Calculated properties

gas-phase dissociative electron attachment e⁻ + ZnHEt → ZnEt⁻ + H | B2GP-PLYP-D3(BJ)//ωB97X-D3(BJ) (remark: not checked against measurements) | thermodynamic energy threshold E_thr at 0 K: 2.48 eV
dissociative electron attachment to gas-phase CoF(NH₂) yielding Co(NH₂)⁻ + F | r²SCAN-D4//ωB97X-D3(BJ) (remark: not checked against measurements; an electronic state is unsure) | thermodynamic energy threshold E_thr at 0 K: 4.52 eV
gas-phase dissociative ionization e⁻ + SeH(NHMe) → Se(NHMe) + H⁺ + 2 e⁻ | r²SCAN-D4//ωB97X-D3(BJ) (remark: not checked against measurements) | thermodynamic energy threshold E_thr at 0 K: 16.26 eV
gas-phase dissociative ionization e⁻ + BMeI → BI + CH3⁺ + 2 e⁻ | B2GP-PLYP-D3(BJ)//ωB97X-D3(BJ) (remark: not checked against measurements) | thermodynamic energy threshold E_thr at 0 K: 12.83 eV
gas-phase dissociative electron attachment e⁻ + TaCl4(OPh) → TaCl4⁻ + OPh | B2GP-PLYP-D3(BJ)//ωB97X-D3(BJ) (remark: not checked against measurements; a ground state's spin is unsure; spin-contaminated) | thermodynamic energy threshold E_thr at 0 K: 1.94 eV
gas-phase dissociative electron attachment e⁻ + AlH2(OMe) → AlH2⁻ + OCH3 | B2GP-PLYP-D3(BJ)//ωB97X-D3(BJ) (remark: not checked against measurements) | thermodynamic energy threshold E_thr at 0 K: 4.04 eV
reaction Sb(SH)₂(g) + e⁻ → Sb(SH)⁻(g) + SH(g) | PBE0-D3(BJ)//ωB97X-D3(BJ) (remark: not checked against measurements) | thermodynamic energy threshold E_thr at 0 K: 1.09 eV
gas-phase ion-pair formation e⁻ + AuMe(NH3) → Au(NH3)⁺ + CH3⁻ + e⁻ | CCSD(T)//ωB97X-D3(BJ) (remark: not checked against measurements) | thermodynamic energy threshold E_thr at 0 K: 10.12 eV
gas-phase ion-pair formation e⁻ + ZnCl(iPr-amd) → Zn(iPr-amd)⁺ + Cl⁻ + e⁻, iPr-amd: N,N'-diisopropylacetamidinato | B2GP-PLYP-D3(BJ)//ωB97X-D3(BJ) (remark: not checked against measurements) | thermodynamic energy threshold E_thr at 0 K: 7.47 eV
reaction SiF₂Cl₂(g) + e⁻ → SiFCl₂⁺(g) + F(g) + 2e⁻ | B2GP-PLYP-D3(BJ)//ωB97X-D3(BJ) (remark: not checked against measurements) | thermodynamic energy threshold E_thr at 0 K: 14.82 eV
gas-phase dissociative ionization e⁻ + CoCl2(SMe2) → CoCl2 + Me2S⁺ + 2 e⁻ | ωB97M-V//ωB97X-D3(BJ) (remark: not checked against measurements) | thermodynamic energy threshold E_thr at 0 K: 9.54 eV
gas-phase EI fragmentation pathway PdO(OH) + e⁻ → [PdO]⁺ + OH + 2e⁻ | CCSD(T)//ωB97X-D3(BJ) (remark: not checked against measurements) | thermodynamic energy threshold E_thr at 0 K: 11.66 eV
gas-phase ion-pair formation e⁻ + GeCl(NMe2) → Ge(NMe2)⁺ + Cl⁻ + e⁻ | CCSD(T)//ωB97X-D3(BJ) (remark: not checked against measurements) | thermodynamic energy threshold E_thr at 0 K: 7.08 eV
gas-phase dipolar dissociation e⁻ + AlCl₃(NH₃) → AlCl₃⁻ + NH₃⁺ + e⁻ | B2GP-PLYP-D3(BJ)//ωB97X-D3(BJ) (remark: not checked against measurements) | thermodynamic energy threshold E_thr at 0 K: 10.31 eV
gas-phase dissociative ionization e⁻ + BCl2(OSiMe3) → BCl(OSiMe3) + Cl⁺ + 2 e⁻ | r²SCAN-D4//ωB97X-D3(BJ) (remark: not checked against measurements) | thermodynamic energy threshold E_thr at 0 K: 18.05 eV
gas-phase dissociative electron attachment e⁻ + ZnEt(NCO) → ZnEt⁻ + NCO | r²SCAN-D4//ωB97X-D3(BJ) (remark: not checked against measurements) | thermodynamic energy threshold E_thr at 0 K: 3.72 eV